First-principles data

Calculations on an O atom (bonded to 1 In and 3 Ga; 2.95 Å from the defect) at interstitial H (charge -1; as H on metal; nearest metals Ga at 1.6 Å, In at 2.1 Å, Zn at 2.6 Å, Zn at 3.2 Å and Zn at 3.3 Å) in amorphous InGaZnO₄ cooled from the melt at 3 K/ps with r²SCAN (remark: such values missed their lab check; a learned potential made the glass; usually not the lowest form at this charge; includes a lasting rearrangement of the glass) yield a ¹⁷O C_Q of -3.46 MHz and a ηQ of 0.55.
Calculations on the surface reaction HfNCl₂_ads → HfNCl_ads + Cl_ads on HfN(100), Hf/N termination with RPBE//rev-vdW-DF2 (remark: this method puts whole depositions too far uphill; the program warned about an electronic state) yield a reaction energy for separately adsorbed reactants and products of 0.27 eV.
Calculations on the gas-phase negative-ion formation process SeBr + e⁻ → Br⁻ + Se with CCSD(T)//ωB97X-D3(BJ) (remark: not checked against measurements) yield an Eth (thermochemical, 0 K) of -1.05 eV.
Calculations on the aqueous conversion of [Cu(C4H5NO4)(H2O)3] (octahedral, doublet, ligand bound by 1 amine N and 2 carboxyl O) to [Cu(C4H5NO4)(H2O)2] (square pyramidal, doublet, ligand bound by 1 amine N and 2 carboxyl O) (balanced by liquid water; ligand, in any protonation state: iminodiacetate) with PBE0-D3(BJ)/SMD//B3LYP-D4 with no outer waters (remark: not checked against measurements) yield a change in standard Gibbs free energy at 25 °C of -8.3 kJ/mol.
Calculations on an In atom (bonded to 6 O at 2.15 to 2.33 Å; 1.0 Å into the bixbyite In2O3 from the interface) in a stack of a-Al₂O₃ on bixbyite-type In₂O₃(001) with r²SCAN ΔSCF on HSE06 geometries (remark: atoms' shifts narrowly missed their lab check; one small model of the interface) yield a core-level In 3d binding-energy shift (relative to the mean line inside the bixbyite In2O3) of 0.41 eV.
With PBE0-D3(BJ)/SMD//B3LYP-D4, we obtain for the aqueous reaction of [PH(O)₂-F]⁻ with OH⁻ that breaks the P–F bond (3 additional explicit water molecules, 1 M etchant, direct pathway without adduct formation) (remark: this method missed its lab check; continuum solvation is poor at so high a charge) an overall free-energy barrier ΔG‡ (25 °C, largest climb from the reactants or any earlier minimum) of 85.5 kJ/mol and a decadic logarithm of the Eyring–Polanyi rate per bond in s⁻¹ at 25 °C with etchant at 1 mol dm⁻³ of -2.2.
With r²SCAN ΔSCF, we obtain for an O atom (neighbours In at 2.09 Å (which has 4 O), In at 2.31 Å (4 O), In at 2.31 Å (6 O), In at 2.43 Å (6 O); 2.53 Å from the defect) at an O vacancy holding one H (charge +1; as H on metal; the missing O was bonded to 2 In and 2 Zn; nearest metals Zn at 1.9 Å, In at 2.0 Å, In at 2.2 Å, Zn at 2.4 Å and Zn at 3.0 Å) in amorphous InGaZnO_x (In/Ga/Zn molar ratio 5/1/6) (remark: not checked against measurements; a learned potential made the glass; without the cell's charged background, about 0.2 eV higher per unit of positive charge) an O 1s core-level binding energy shift relative to the O average in the defect-free film of 0.13 eV.
With ωB97M-V/C-PCM//B3LYP-D4, we obtain for the aqueous cleavage of the Si-H bond of Si(SiH3)3-H (a cluster model of silicon) by water (helped by F⁻) (3 further explicit waters, etchant at 1 mol/L, associative path) (remark: this method missed its lab check; the change with temperature is unreliable) a decadic logarithm of the Eyring–Polanyi rate per bond in s⁻¹ at 80 °C with etchant at 1 mol dm⁻³ of -7.3.